{"compound": "PH2 adsorbed on Ni-terminated δ-Ni2Si(100) (axes b < a < c)", "method": "rev-vdW-DF2", "shortest bond from adsorbate P to surface Ni [Å]": 2.22, "shortest bond from adsorbate P to surface Si [Å]": 2.84, "longest P-H bond length within the adsorbate [Å]": 1.43}